Computed values

HfSSe (P3m1), at a pressure of 6 GPa by PET-OMat-S+D3(BJ) (machine-learned potential) => lowest optical-branch frequency at the BZ center (negative for an imaginary mode) 27.71 cm-1